First-principles data

We ran PW91 on WC-type niobium nitride(11-20) [P-6m2] (7.3 Å slab) (remark: doubtful: it includes the strain energy of another functional's geometry) and found that its surface energy is 3.04 J/m2.

When rhombohedral Pb4SnTe5(11-20) [R-3m] (9.1 Å slab) is calculated with rSCAN (remark: doubtful: it includes the strain energy of another functional's geometry), the surface energy is 0.26 J/m2.

When orthorhombic TiTaN(100) [Cmmm] (3.5 Å slab) is calculated with PBE, the surface energy is 2.22 J/m2.

We ran MACE-MPA-0 (machine-learned potential) on tetragonal PbSn4Se5(100) [I4/mmm] (8.6 Å slab) and found that its surface energy is 0.16 J/m2.

We ran PET-OMAD-S (machine-learned potential) on orthorhombic tantalum pentoxide(010) [Pmmn] (6.6 Å slab) (remark: doubtful) and found that its surface energy is 0.78 J/m2.

When L10 PtNi(110) (9.5 Å slab) is calculated with SevenNet-0 (machine-learned potential), the surface energy is 2.03 J/m2.

When clinopyroxene magnesium metagermanate(001) [C2/c] (10.2 Å slab) is calculated with PBEsol, the surface energy is 1.13 J/m2.

We ran PBEsol on the (010) surface of PdNiTe4 [C2/m] (8.0 Å film) (remark: doubtful: it includes the strain energy of another functional's geometry) and found that its surface energy is 0.72 J/m2.

When orthorhombic bismuth selenide(010) [Pnma] (8.2 Å slab) is calculated with r2SCAN (remark: doubtful: it includes the strain energy of another functional's geometry), the surface energy is 0.27 J/m2.

We ran PBEsol on monoclinic magnesium metasilicate(100) [C2/m] (18.5 Å slab) and found that its surface energy is 0.25 J/m2.

When the (101) surface of Bi2O2Se [I4/mmm] (3.7 Å film) is calculated with LDA (remark: doubtful: it includes the strain energy of another functional's geometry), the surface energy is 0.51 J/m2.

When monoclinic Cd2Sn3O8(100) [C2/m] (10.6 Å slab) is calculated with PBEsol (remark: doubtful: it includes the strain energy of another functional's geometry), the surface energy is 0.51 J/m2.

When tetragonal In3P2As(100) [I-4m2] (8.5 Å slab) is calculated with PBEsol+D3 (remark: doubtful: it includes the strain energy of another functional's geometry), the surface energy is 0.78 J/m2.

When tetragonal ZrTi2N2O(110) [I4mm] (8.7 Å slab) is calculated with PBE (remark: doubtful: it includes the strain energy of another functional's geometry), the surface energy is 0.98 J/m2.

We ran PBEsol on rhombohedral iron palladium(11-20) [R-3m] (5.4 Å slab) and found that its surface energy is 2.02 J/m2.

We ran rev-vdW-DF2 on rhombohedral ZrRuN2(11-20) [R-3m] (8.2 Å slab) (remark: doubtful: it includes the strain energy of another functional's geometry) and found that its surface energy is 3.23 J/m2.

When rhombohedral calcium cyanamide(11-20) [R-3m] (7.4 Å slab) is calculated with PBE, the surface energy is 0.60 J/m2.

When zinc-blende cadmium telluride(110) [F-43m] (6.9 Å slab) is calculated with PBEsol, the surface energy is 0.30 J/m2.

When the (010) surface of Sn5Sb [Cm] (6.0 Å film) is calculated with PBE, the surface energy is 0.20 J/m2.

When monoclinic Te2GeO6(010) [P21/c] (13.7 Å slab) is calculated with SevenNet-0 (machine-learned potential), the surface energy is 0.65 J/m2.

When baddeleyite titanium dioxide(100) (14.1 Å slab) is calculated with PBEsol, the surface energy is 1.22 J/m2. When TiO2 (rutile, P42/mnm) is measured, the mean surface energy is 2.2 J/m² (calorimetry).

When the (110) surface of TiAu4 [I4/m] (13.6 Å film) is calculated with EAM (force field), the surface energy is 1.16 J/m2.

We ran PET-OMat-S (machine-learned potential) on the (001) surface of alpha-MoSi2 [I4/mmm] (15.7 Å film) and found that its surface energy is 2.12 J/m2.

We ran AM05 on the (11-20) surface of Cr2CO [P-6m2] (8.2 Å film) (remark: doubtful: it includes the strain energy of another functional's geometry) and found that its surface energy is 2.25 J/m2.